Calculated properties

* tetragonal MoV₃C₄ (P4/mmm, tetragonal): DFT-LDA (remark: doubtful: it includes the strain energy of another functional's geometry) E_form -0.36 eV atom⁻¹
* hexagonal Sn₂Sc₆As (P6̄2m, hexagonal): GGA-PBEsol E_form -0.76 eV atom⁻¹
* orthorhombic PtNiSi₂ (Pmn2₁, orthorhombic): optB86b-vdW (remark: doubtful: it includes the strain energy of another functional's geometry) E_form -0.56 eV atom⁻¹
* Ru2CoPt4Cu (P4/mmm), -1.5% biaxial strain in the (001) plane, other dimensions held: GGA-PBEsol average nearest-neighbor distance 2.639 Å, minimum first-shell distance around Co 2.639 Å, d_max from Co to its first coordination shell 2.655 Å